orthorhombic La₂Zn₂Ge₃ (Cmcm)
functional: DFT-r2SCAN
plasma frequency: 2.85 eV
rms Fermi velocity: 3.82 ×10⁵ m/s
resistivity times mean free path: 27.8 ×10⁻¹⁶ Ω m²
lowest plasma frequency: 2.63 eV
highest plasma frequency: 3.00 eV
resistivity times mean free path along best axis: 26.7 ×10⁻¹⁶ Ω m²

monoclinic Ba₆RhIn₂ (P2₁/c)
functional: DFT-r2SCAN
magnetisation: 0.082 T
spin polarisation at Fermi level: -75 %

Na3DyI6 (C2)
functional: r2SCAN+rVV10
formation energy: -1.52 eV/atom

Ba3InP3 (Cmce)
functional: r2SCAN+rVV10
nearest neighbours (In–P): 2.58 Å
nearest neighbours (Ba–P): 3.21 Å

cubic VCrCoSi (F4̄3m)
functional: DFT-r2SCAN
interband onset: 0.45 eV
sunlight absorbed by an opaque piece: 40 %
daylight through a 10 nm film: 16 %
mean interband ε2 from 800 to 2500 nm: 31

monoclinic La₆CoPtAu₂ (P2₁/c)
functional: DFT-r2SCAN
mean Bader charge (La): 1.21 e
mean Bader charge (Co): -1.66 e
mean Bader charge (Pt): -1.86 e
mean Bader charge (Au): -1.87 e

rhombohedral Cs₂TlSbF₆ (R3)
functional: r2SCAN shifted to the HSE06 gap + spin-orbit coupling
onset of direct absorption at 1 per μm: 4.51 eV
theoretical onset above band gap: 0.03 eV
onset of direct absorption at 10 per μm: 5.03 eV
direct absorption at 589 nm: 0.00 per μm
efficiency of an ideal solar cell 0.5 μm thick by direct absorption: 0.0 %

cubic KSrTbWO₆ (F4̄3m)
functional: DFT-r2SCAN
volume: 14.3 Å³/atom